Calculated properties

the elementary step Al(C2H5)2(Cp)* -> Al(C2H5)2* + (Cp)* on the Al/Co-terminated CoAl(110) slab was studied in optB88-vdW//rev-vdW-DF2 (remark: the same calculation in rev-vdW-DF2 missed its lab check; an adsorbate's ring lies on the surface, and has nearly left its metal; the program warned about an electronic state; no saddle was found on the path), where its barrier along the proposed path, relative to the adsorbed reactant equals 0.40 eV.